{"compound": "CsAuBr2Cl", "space_group": "Cm", "system": "at 1 GPa", "method": "GGA-PBEsol", "largest Cl–ligand distance in the first coordination shell [Å]": 2.366, "volume strain ε_V [%]": -4.812}
{"compound": "MoTe2", "system": "isolated sheet", "method": "HSE06@PBE", "E_vac − E_VBM [eV]": 4.96}
{"compound": "Zr3Sn3N8", "space_group": "No. 166", "system": "on the lattice of Zr3Ge3N8", "method": "GGA-PBE", "average nearest-neighbour interatomic distance [Å]": 2.039, "average nearest-neighbor distance at the 6-coordinate Sn site [Å]": 2.127}
{"compound": "TaV6Sn6", "space_group": "No. 191", "method": "GGA-PBE", "formation energy [eV atom⁻¹]": -0.04}
{"compound": "TiV2As", "space_group": "I4/mcm", "method": "GGA-PBE", "magnetic moment per atom [μB per atom]": 0.00}
{"compound": "D03 Fe3Ga", "system": "no spin", "method": "LDA (VWN)", "remark": "doubtful: it includes the strain energy of another functional's geometry", "energy relative to the ferromagnetically initialized state [meV per Fe atom]": 186.0}
{"compound": "Ti4VCN4", "space_group": "No. 160", "system": "+0.75% biaxial strain in the (0001) plane", "method": "GFN1-xTB (tight binding)", "energy relative to the unstrained structure [meV per atom]": 1.695, "average in-plane stress (σ_xx + σ_yy)/2 (tensile > 0) [GPa]": 3.377}
{"compound": "K2VNbO6", "space_group": "No. 225", "method": "vdW-DF", "remark": "doubtful: it includes the strain energy of another functional's geometry", "formation energy [eV atom⁻¹]": -2.56}
{"compound": "Bi2O2Te", "space_group": "No. 139", "method": "GGA-PBEsol", "N(E) within ~0.2 eV of E_F [states/eV per atom]": 0.044, "Voigt–Reuss–Hill shear modulus [GPa]": 38.61, "Hill-averaged Young's modulus [GPa]": 99.91, "elastic tensor component C11 [GPa]": 146.7, "elastic tensor component C12 [GPa]": 75.15, "elastic tensor component C13 [GPa]": 49.77}
{"compound": "SiC7", "space_group": "No. 215", "method": "LDA", "CBM effective mass [mₑ]": 0.43}
{"compound": "TiSiC2", "space_group": "No. 186", "system": "on the lattice of HfSiC2", "method": "GGA-PBE", "average nearest-neighbour interatomic distance [Å]": 2.016, "average nearest-neighbor distance at the 4-coordinate Ti site [Å]": 2.099}
{"compound": "AlN", "method": "GGA-PBE", "wavenumber of the lowest-lying optical phonon at the Brillouin zone centre (negative if imaginary) [cm-1]": 237.4, "orientationally averaged electronic relative permittivity ε_r,∞": 4.543, "direction-averaged n(0)": 2.131, "refractive index difference n_e − n_o": 0.051, "lab value": "electronic permittivity = 4.6, refractive index = 2.15 (infrared)"}
{"compound": "ordered In1.5Al0.5BN3", "space_group": "No. 8", "method": "GGA-PBEsol", "N(E) within ~0.4 eV of E_F [states/eV per atom]": 0.081}
{"compound": "Ta6AgAl", "space_group": "No. 200", "method": "EAM (force field)", "volume [Å³/atom]": 18.7}
{"compound": "ordered BaSn0.5Ge0.5S2", "system": "isolated sheet", "method": "GGA-PBEsol", "remark": "doubtful", "E_vac − E_VBM [eV]": 2.81}
{"compound": "ordered Si0.5Sn0.5", "space_group": "No. 156", "system": "+2% biaxial strain in the (11-20) plane", "method": "GFN1-xTB (tight binding)", "energy relative to the unstrained structure [meV per atom]": 6.686, "average in-plane stress (σ_xx + σ_yy)/2 (tensile > 0) [GPa]": 1.902}
{"compound": "HfMoC", "space_group": "P3m1", "method": "PET-OMat-S (machine-learned potential)", "remark": "without LO-TO splitting", "top zone-centre optical mode [cm-1]": 615}
{"compound": "Rh", "method": "GGA-PBE", "N(E) within ~0.2 eV of E_F [states/eV per atom]": 1.367, "avg. Fermi velocity v_F [10⁵ m/s]": 5.864}
{"compound": "Ti4CN3", "space_group": "No. 12", "system": "+1.6% uniaxial strain along [100]", "method": "LDA", "N(E) within ~0.2 eV of E_F [states/eV per atom]": 0.359, "energy relative to the unstrained structure [meV per atom]": 3.583, "uniaxial stress (+ tensile, − compressive) [GPa]": 7.628}
{"compound": "ordered In0.75Ga0.25P", "space_group": "No. 8", "system": "+1.5% biaxial strain in the (001) plane", "method": "GGA-PBE", "CBM effective mass [mₑ]": 0.04}
{"compound": "BeLa2Sb2Se", "space_group": "No. 187", "method": "r²SCAN+rVV10", "volume [Å³/atom]": 35.8}
{"compound": "body-centered cubic Sn", "method": "r²SCAN", "calculated density [g cm⁻³]": 7.310, "average nearest-neighbour interatomic distance [Å]": 3.272, "cell parameter a [Å]": 3.778, "minimum pair distance r_min around Sn sites [Å]": 3.272, "lab value": "Sn (white tin (β, body-centred tetragonal), I41/amd): density = 7.3 g/cm³"}
{"compound": "Ga6SbAs5", "space_group": "P3m1", "method": "GGA-PBEsol", "calculated density [g cm⁻³]": 5.343, "average nearest-neighbour interatomic distance [Å]": 2.471, "cell parameter a [Å]": 4.047, "unit cell dimension c [Å]": 20.04, "average nearest-neighbor distance at the 4-coordinate Sb site [Å]": 2.589}
{"compound": "Fe3IrNi2B6", "space_group": "No. 38", "method": "GGA-PBE", "calculated density [g cm⁻³]": 8.896, "average nearest-neighbour interatomic distance [Å]": 1.977, "cell parameter a [Å]": 9.235, "lattice constant b [Å]": 2.974, "unit cell dimension c [Å]": 7.366, "average nearest-neighbor distance at the 7-coordinate Ir site [Å]": 2.213}